Simulation summary

a single Cu adatom on Al(111) with 0.25 ML Bi substituted into the top layer was studied in PBEsol (remark: the same calculation in r2SCAN+rVV10 missed its lab check on metal adatoms; the adatom is metastable, as it's lower once it enters or rearranges the surface; the adatom is partly embedded, or the surface buckles under it; the added element's arrangement is assumed), where its adsorption energy from the free atom (negative if bound) equals -3.379 eV. Within PBEsol, a vanadium adatom on copper (110) (remark: the same calculation in r2SCAN+rVV10 missed its lab check on metal adatoms; the adatom is metastable, as it's lower once it enters or rearranges the surface) is found to have an adsorption energy from the free atom (negative if bound) of -3.989 eV.